a-Al2O3-coated a-SiO2, O atom (bonded to 3 Al at 1.78 to 1.88 Å; 2.6 Å from the defect's centre; 5.4 Å into the amorphous Al2O3 from the interface) at an O vacancy (charge -2; 5.2 Å into the amorphous Al2O3 from the interface) in a stack
functional: r2SCAN ΔSCF on HSE06 geometries
remark: atoms' shifts narrowly missed their lab check; one small model of the interface
change in the same atom's O 1s binding energy on introducing the defect: -0.96 eV

low-cristobalite SiO2(101) (single-silanol coverage: 4.9 nm⁻²), band of the Si-O stretch of OH bonded to Si (mixed with the bend of OH bonded to Si; motion of the slab's own bonds; 6 modes per cell) at the reacting site before the step O-H* + SiMe2(NMe2)2 → O-SiMe(NMe2)2* + CH4, 1.6 nm² per periodic cell
functional: r2SCAN+rVV10
remark: such values missed their lab check in r2SCAN+rVV10
harmonic freq. (intensity-weighted avg.): 916 cm⁻¹
harmonic wavenumber ν̃ of the deuterated analogue (D instead of H): 879 cm⁻¹

ZrO2 in the polar orthorhombic Pca2_1 phase, (101) film, +1% biaxial strain, homogeneous switching via Pbcm with O crossing the cation planes
functional: r²SCAN
remark: not checked against measurements
energy barrier for polarization reversal: 161.6 meV per formula unit
P_sp (half the switching charge along c): 69.5 μC/cm²

cubic ruthenium aluminide (RuAl) [Pm-3m, No. 221], self-supporting film (orientation (110), thickness 4.01 nm), conduction along [001] at 300 K, 19 atomic planes thick
functional: r²SCAN
remark: not checked against measurements; a slightly lower magnetic state may exist
conductance per unit width in the ballistic limit (Fermi energy shifted by -0.2 eV): 65.9 G₀/nm
conductance per unit width in the ballistic limit (Fermi energy shifted by -0.1 eV): 64.5 G₀/nm
conductance per unit width in the ballistic limit (Fermi energy shifted by +0.1 eV): 58.4 G₀/nm
conductance per unit width in the ballistic limit (Fermi energy shifted by +0.2 eV): 50.9 G₀/nm

gas-phase reaction Ag(C5Me5) → Ag + C5Me5
functional: a collision-limit estimate on ωB97M(2)//PBE0-D3(BJ)
remark: not checked against measurements
log10 of the upper limit to the high-pressure-limit rate constant (s⁻¹) at 200 °C: 3.2
log10 of the upper limit to the high-pressure-limit rate constant (s⁻¹) at 300 °C: 5.4
log10 of the upper limit to the high-pressure-limit rate constant (s⁻¹) at 400 °C: 7.0

hafnon (hafnium silicate), N_{O}–B_{Si}, charge +3, spin 1/2, about C1 symmetry, nucleus: N with 1 O at 1.17 Å, part of the defect and with the most spin
functional: r2SCAN on HSE06 geometries
¹⁴N NQCC: 6.89 MHz
Voronoi atomic spin population ρ: 0.702 electrons

β-Si3N4(0001) (NH2: 6.0/nm², NH: 6.0/nm²), reaction Si-N-H* + Si2Cl6 → Si-N-Si(SiCl3)Cl2* + HCl (next cycle's ligand exchange; following N-H* + SiCl4 → N-SiCl3* + HCl and then N-SiCl3* + NH3 → N-SiCl2(NH2)* + HCl and then N-SiCl2(NH2)* + NH3 → N-SiCl(NH2)2* + HCl and then N-SiCl(NH2)2* + NH3 → N-Si(NH2)3* + HCl; the grafted Si is bonded to one NH of the surface; SiCl3 = trichlorosilyl), A_cell = 1.50 nm²
functional: r2SCAN+rVV10
highest occupied orbital energy E_HOMO of the unreacted slab (vacuum level at zero): -4.33 eV
E_LUMO − E_vac of the slab before reaction: -0.68 eV
Δμ_z per cell at the TS relative to the surface before reaction (z along the outward normal): -0.70 e Å
Hirshfeld charge at the TS geometry of the N atom taking part in the reaction: -0.27 e

Mo/Cu(111) (single Mo adatom, 0.25 ML I)
functional: r2SCAN+rVV10
remark: the adatom is only metastable, as it can enter the surface; the adatom is metastable, as it's lower once it enters or rearranges the surface; the added element's arrangement is assumed
shortest adatom–Cu bond length at the global-minimum site: 2.46 angstrom
z_ad − z_top(clean) at the lowest-energy site: -0.16 angstrom
Bader charge at the most stable site: 0.80 e
absolute Hirshfeld spin moment of the adatom at its most stable site: 3.03 Bohr magnetons

regular Si–Si bond with an extra O near the interface of SiO2 on Si0.5Ge0.5(001) strained to the silicon lattice, located in Si0.5Ge0.5, interface 1 at a distance of 1.6 Å
functional: HSE
remark: one site in one model; not checked against measurements
ΔE_rxn for passivation at E_F = (E_C + E_V)/2 of Si0.5Ge0.5 (molecular O2 reservoir, negative = exothermic): -4.34 eV
passivation reaction energy (negative if exothermic) from H2O, releasing H2 (Fermi level at mid-gap of Si0.5Ge0.5): -1.72 eV

HfB2 [P6/mmm], Ni migration by the vacancy mechanism, on Hf's site, paired with a vacancy of Hf
functional: r²SCAN
remark: this method missed its lab check; may not be converged with the cell's size; a lower path may be missing
diffusion activation energy at constant vacancy concentration: 4.65 eV

cluster of 5 Re atoms on a 1L h-BN sheet, lowest in energy among the heaped or upright isomers
functional: r2SCAN+rVV10
shortest Re-Re distance in the cluster: 2.27 angstrom
nearest-neighbor distance to a surface N atom: 2.26 angstrom
Σq_Bader over the cluster atoms: 0.48 e
net Hirshfeld spin moment of the cluster: 2.8 Bohr magnetons
adhesion energy relative to the free cluster frozen in its supported geometry (positive = bound): 2.18 eV

amorphous gallium-zinc oxide (1:5 Ga:Zn), Zn atom (bonded to 5 O; 3.54 Å from the defect) at interstitial H (charge +1; as a hydroxyl; nearest metals Zn at 2.4 Å, Zn at 2.5 Å, Zn at 2.5 Å, Zn at 2.6 Å and Zn at 2.8 Å)
functional: LAK on r2SCAN geometries
remark: such values missed their lab check; a learned potential made the glass; includes a lasting rearrangement of the glass; the sign means little, as η is near 1
C_Q(⁶⁷Zn): 14.9 MHz

HfO2(001) (monoclinic, clean surface), O atom (bonded to C and Al, and to Hf of the surface) of intact adsorbed AlMe2(OiPr), adsorbate coverage of 0.95 per nm²
functional: r2SCAN+rVV10
remark: the surface is metastable, as it has a lower form; at best metastable, as a reacted form is lower; a bond of the surface opens
bonded O–C distance: 1.49 angstrom
bonded O–Al distance: 1.90 angstrom
adsorbate–substrate bond distance d(O–Hf): 2.08 angstrom
vertical offset Δz from the highest non-H atom of the pre-adsorption surface: 1.0 angstrom

Lu-doped antipolar orthorhombic Pbca HfO2 with 6.25% Lu on the cation sites and 1.56% charge-compensating O vacancies on the O sites, epitaxial constraint: polar phase (001), biaxial strain -2%, orientation of lowest energy for this phase, 1 SQS, Hf30Lu2O63
functional: LDA
remark: not checked against measurements
energy relative to the polar orthorhombic Pca2_1 film: -46.3 meV per formula unit

β-Ga2O3 [C2/m], Tc on Ga's site, charge +1, spin 3/2, on the Ga site with 6 O at a mean 2.00 Å, about Cs symmetry, nucleus: Tc with 6 O at 1.97 to 2.05 Å, part of the defect and with the most spin
functional: PBEsol on HSE06 geometries
remark: not checked against measurements
e²qQ/h of ⁹⁹Tc: -11.9 MHz

polar orthorhombic (Pca21) Hf0.5Zr0.5O2 with Ba on 6.25% of the cation sites and W on 6.25% of the cation sites, stress-free, one quasi-random Hf14Zr14Ba2W2O64 cell, single domain, axis 1 the long one and 3 along the polarization as counted from fluorite
functional: r²SCAN
remark: not checked against measurements
elastic stiffness constant C11: 206 GPa
elastic stiffness constant C22: 301 GPa
elastic stiffness constant C33: 329 GPa
elastic stiffness constant C23: 106 GPa
elastic stiffness constant C13: 65 GPa
elastic stiffness constant C12: 72 GPa

single Ag adatom on single-layer WS2 with its in-plane lattice constant expanded by 3% in both directions
functional: r2SCAN+rVV10
remark: this method missed its lab check on metal adatoms
adsorption energy relative to the free atom (negative = bound): -0.723 eV

amorphous gallium-zinc oxide (1:1 Ga:Zn), O atom (bonded to 2 Ga and 1 Zn; 3.55 Å from the defect) at an O vacancy holding one H (charge +1; as H on metal; the missing O was bonded to 1 Ga and 2 Zn; nearest metals Zn at 1.6 Å, Zn at 1.9 Å, Ga at 2.8 Å, Ga at 3.2 Å and Ga at 3.4 Å)
functional: r²SCAN
remark: such values missed their lab check; a learned potential made the glass; includes a lasting rearrangement of the glass
nuclear quadrupole coupling constant C_Q of ¹⁷O: 6.12 MHz
electric-field-gradient (EFG) asymmetry η: 0.54

MnCl2 (10-14) surface, reaction Mn(acnac)2* → Mn vacancy + Mn(acnac)2(g) (acnac = 4-iminopent-2-en-2-olate) at a top Mn atom (originally bonded to 5 Cl), 1.58 nm² slab cell
functional: rev-vdW-DF2//r2SCAN+rVV10
remark: not checked against measurements; a structure isn't fully relaxed; another spin state is close in energy
energy cost of releasing the etch product from the surface into the gas phase: 1.39 eV

Si(110) with one Si-H bond per outermost atom, of which 2.4 per nm² are converted to Si-F, recoil ejection of SiF from the surface, single 10.07 eV recoil event, entire SiF fragment knocked perpendicularly away from the surface, initially held by 3 Si–Si bonds with its Si atom 1.31 Å lower than the highest atom, lateral cell area 1.25 nm², 0 K
functional: r2SCAN molecular dynamics
maximum restoring force on SiF: 4.19 eV/Å
increase in SiF height at maximum force F_max: 1.34 angstrom
polar emission angle of SiF on clearing the surface: 37 degrees
parallel kinetic energy E_∥ of SiF on clearing the surface: 0.40 eV
rovibrational kinetic energy of SiF as it clears the surface: 0.54 eV
E_kin of the slab at the instant the ejected SiF clears the surface: 0.80 eV

cubic ordered Mg0.25Zn0.75Se [P-43m, No. 215], Nb_{Mg}, ordered alloy, under the most favorable growth conditions for the defect, Δμ_Nb = -0.35 eV and Δμ_Mg = -1.41 eV relative to the elemental phases
functional: r2SCAN with HSE06 band edges
remark: an unsure finite-size correction; not checked against measurements
formation energy E_f of the defect with charge +3 for a Fermi level at the top of the valence band: -0.91 eV

SiCH3* + H* → CH4* + Si* on an Si-terminated Mo5Si3(110) slab
functional: RPBE//rev-vdW-DF2
remark: not checked against measurements
ΔE of reaction with adsorbates at infinite separation: 0.60 eV

interstitially incorporated C close to where the Al2O3 film meets the 4H-SiC(0001) substrate, 4.4 Å into the amorphous Al2O3 from interface 2, the C face, (000-1), of 4H-SiC against Al2O3, bonded to 1 Al + 2 O at charge +2, bonded to 3 Al + 1 O at charge -2, Fermi level at the VBM of 4H-SiC, against graphite
functional: r²SCAN
remark: one site in one model; includes a wider rearrangement of the stack; the defect moves or rebonds away from this site; not checked against measurements
formation energy (q = -2): 7.67 eV

hexagonal molybdenum phosphide (MoP) [P-6m2, No. 187], Sn diffusion via vacancies, P sublattice, paired with V_P, rich limits at the elemental references or the onset of spontaneous vacancy formation, other compounds not considered
functional: RPBE on r2SCAN geometries
remark: the same calculation in r2SCAN missed its lab check; diffusion in real samples may be far faster
E_a for diffusion, equilibrium c_v, Mo-rich: 3.52 eV
E_a for diffusion, equilibrium c_v, P-rich: 4.78 eV